r2SCAN on r2SCAN+rVV10 geometries gives a surface Zr atom (bonded to 6 O; 0.9 Å below the adsorbate-free surface's top heavy atom) beside reacted acetylacetone (enol) (split into C5H7O2 (on Zr) and H (on O)) on clean monoclinic ZrO$_2$(001) surface (surface concentration Γ = 0.93 nm⁻²) (remark: the surface is metastable, as it has a lower form; other products may be lower) a ground-state Bader charge of Zr of 2.64 e and a Q$_{Bader}$ of Zr (final state, incl. core-hole charge) of 2.69 e.